DFT results

Within LDA (VWN), MoSSe [P3m1] (in the HfSSe lattice) is found to have a Fermi velocity averaged over the Fermi surface of 1.661 10⁵ m/s. Within GGA-PBEsol, GdPd3 [Pm-3m] is found to have a Fermi velocity averaged over the Fermi surface of 4.672 10⁵ m/s and a maximum site-projected spin moment of 6.805 μB. Within LDA, CsCeO2 [P4/mmm] is found to have a Fermi velocity averaged over the Fermi surface of 1.116 10⁵ m/s and a maximum site-projected spin moment of 0.210 μB. Within r2SCAN+rVV10, InSbNAs [P3m1] (on the lattice of InGaNAs) (remark: doubtful) is found to have a Fermi velocity averaged over the Fermi surface of 5.097 10⁵ m/s.